First-principles data

Q: What does r2SCAN+rVV10 give for a nanosheet of rhombohedral GeBi$_{2}$Se$_{4}$ [R-3m] (1 layer)?
A: The cleavage energy E$_{cl}$ is 0.30 J m⁻².

Q: What does optB88-vdW give for a nanosheet of rhombohedral InAlTe$_{3}$ [R3m] (2 layers)?
A: The cleavage energy E$_{cl}$ is 0.39 J m⁻².